First-principles data

BaSrCaWO6 (Cm) by r2SCAN+rVV10 → atomic volume 14.2 Å^3/atom